Calculated properties

compound; system; method; Si-O distance at the transition state (a bond that the reaction forms) [Å]; H-O distance at the transition state (a bond that the reaction forms) [Å]; Si-H distance at the transition state (a bond that the reaction breaks) [Å]; O-N distance at the transition state (a bond that the reaction breaks) [Å]; lower bound on the transition state's imaginary frequency [cm-1]
α-cristobalite SiO2(101) surface with 4.9 single silanol groups/nm²; "reaction O-SiH2I* + N2O → O-SiHI(OH)* + N2 (oxidant's insertion; following O-H* + SiH2I2 → O-SiH2I* + HI; the grafted Si is bonded to one O of the surface), lateral cell size 1.63 nm²"; r2SCAN+rVV10; 1.82; 1.74; 1.53; 1.51; 853